We ran DFT (LDA) on Mg2ScGa3O8 in Cm, monoclinic (under biaxial strain of -1.5% in the (001) plane) and found that its mean electron mass is 0.30 electron masses. We ran PET-OMat-S (machine-learned potential) on Pd3IrPt2Ge3 in Pm, monoclinic and found that its volume is 15.6 Å³ per atom. We ran DFT-PBE on Hg3SSeTe in P3m1, trigonal (in the Cd3SSeTe lattice) and found that its mean distance to the nearest neighbour is 2.660 Å and its mean distance from the Hg site to its 4 nearest neighbours is 2.712 Å. We ran DFT-PBEsol on Th2BiO2I in P4mm and found that its energy of formation is -2.42 eV per atom. We ran DFT (LDA) on In2AlN3 in Immm, orthorhombic (in the Sc2AlN3 lattice) and found that its mean electron mass is 0.30 electron masses. We ran DFT-PBEsol on gamma-TiAl in P4/mmm and found that its volume is 15.8 Å³ per atom. We ran PET-MAD-S 1.6 (machine-learned potential) on B2 WMo in Pm-3m and found that its volume is 15.9 Å³ per atom. We ran DFT (LDA) on Ba3Al2Si2 in Immm, orthorhombic and found that its density of states within about 0.2 eV of the Fermi level is 0.483 states/eV per atom. We ran rev-vdW-DF2 on ordered Sn0.5Ge0.5O in P4/nmm, tetragonal and found that its lattice constant a is 3.730 Å, its lattice constant c is 9.224 Å, its density is 5.781 g/cm³ and its mean distance to the nearest neighbour is 2.165 Å. We ran DFT-PBEsol on VCo3Si4 in R3, rhombohedral and found that its density of states within about 0.2 eV of the Fermi level is 0.911 states/eV per atom. We ran DFT-HSE06 on cubic double perovskite Sr2AlTaO6 and found that its theoretical smallest direct gap is 5.085 eV. When Lu2TaPO8 in Cm, monoclinic is calculated with DFT-PBEsol (remark: doubtful: it includes the strain energy of another functional's geometry), the energy of formation is -3.00 eV per atom.